Calculated properties

r2SCAN gives interstitial O at the asymmetric 22° grain boundary (10 -9 -1 7)/(5 -11 6 7) in hcp Ru (site ranked 26 of 136 from the most stable by a learned potential, 0.84 solute atoms per nm²) (remark: the solute changed the boundary's structure) a d_min(O-Ru) of 1.96 Å, a Bader charge qB of the O impurity of -0.97 e and a V_Voronoi(O solute) of 11.5 Å3.